Simulation summary

B1 ScN by strained cells' levels (r2SCAN, without spin-orbit coupling) → deformation potential Ξ of the conduction band 4.9 eV
Si2ON2 (space group Pbcn), temperature: 300 by Boltzmann equation in PET-MAD, on a structure that the potential relaxed and DFT didn't → fractional contribution of the wave-like channel to κph at T = 300 K from the BTE using a machine-learning potential (MLP) 0.80 %, four-phonon scattering fraction for heat-carrying phonons at 300 K (BTE, MLIP) 6.4 %, mean free path above which phonons carry half of the heat at 300 K (Boltzmann transport, machine-learned potential) 186.7 nm, phonon thermal conductivity along a at 300 K from the BTE with MLIP force constants 40.09 W/(m·K), b-axis lattice thermal conductivity at 300 K (machine-learned interatomic potential, phonon BTE) 71.38 W/(m·K), κL,c(300 K) from MLIP + phonon BTE 73.41 W/(m·K)
MgCuSn (space group F-43m) by r2SCAN → smallest principal value of ħω_p 7.10 eV, ωp,mid/ωp,max (principal values) 1, flat-surface solar absorptance 32 %, visible light transmittance of a film 10 nm thick 69 %, plasmonic FOM (−Re ε/Im ε) at 800 nm 4.29, reflectance R at λ = 800 nm 89 %
Pt3SnS (space group Pm-3m) by r2SCAN → calculated density 12.74 g/cm3, ΔE vs. competing phases 683 meV/atom, cohesion energy 4.46 eV per atom, density of states at the Fermi level 0.12 per eV per atom
NbWO5 (space group P4/n) by r2SCAN+U → minimum optical phonon frequency at q = 0 81 cm⁻¹
MoB2S4 (space group P-6m2) by r2SCAN+rVV10 → Λ50 at 300 K (phonon BTE, r2SCAN) 192.1 nm, r2SCAN-BTE orientationally averaged lattice thermal conductivity at 300 K in the isotopically pure limit 102.99 W/(m·K), four-phonon contribution to the total scattering rate of heat-carrying phonons at 300 K (BTE, r2SCAN) 2.0 %
Sr7LaPt2 (space group C2/m), (001) face by r2SCAN → vacuum work function 2.64 eV
Nd5Bi3 (space group P63/mcm), (0001) surface by r2SCAN+rVV10 → surface formation energy 1.03 J m⁻²
In2SnTe (space group I-42d) by r2SCAN+rVV10 → heat of formation -0.20 eV per atom
Si3C4 (space group Pna21) by r2SCAN → electronic dielectric constant 9.58, minimum optical phonon frequency at q = 0 67 cm⁻¹, highest zone-centre vibrational frequency including the LO shift 1648 cm⁻¹, mean polar phonon frequency 352 cm⁻¹
InGa2P3 (space group I-4m2) by r2SCAN+rVV10 → magnetic moment 0.00 μ_B/atom
ZnB4N4 (space group P-3m1) by r2SCAN+rVV10, from the optical spectrum → Drude plasma frequency 3.30 eV